Computed values

α-quartz SiO2(0001) with 9.7 geminal silanols per nm², etch step (*O)SiF3 + HF(g) + NH3(g) → *OH + NH3(g) + SiF4(g) (HF breaking the last Si-O back bond, with NH3 as the proton's relay; once the site has reacted with 1 HF), 1.44 nm² cell / r²SCAN+rVV10 (remark: not checked against measurements; a proton is already shared or passed in the adsorbed state) / ΔE_co-ads of the two molecules prior to reaction (negative means binding): -1.46 eV